Simulation summary

| compound | system | method | remark | vacuum level (VL) shift due to the adsorbate, referenced to the adsorbate-free surface [eV] |
|---|---|---|---|---|
| HfO₂(1̄11) (monoclinic, hydroxylated, 2.3 terminal OH nm⁻² + 2.3 bridging OH nm⁻²) | adsorbed product of the step O-H* + HfCp2Cl2 → O-Hf(C5H5)2Cl* + HCl, 0.76 nm⁻² coverage | r2SCAN on r2SCAN+rVV10 geometries | the product may have lower forms | -0.73 |
| dried a-SiO₂ slab with a free OH coverage of 1.4 nm⁻² and strained Si exposed at the surface | intact adsorbed XeF2, 0.69 nm⁻² coverage | r2SCAN on r2SCAN+rVV10 geometries | one small patch, and a learned potential made the glass; the surface is metastable, as it has a lower form; at best metastable, as a reacted form is lower | -0.69 |